{"formula": "rhombohedral RaGa2As2O7", "sg": "R32, No. 155", "xc": "r²SCAN", "volume [Å³ per atom]": 18}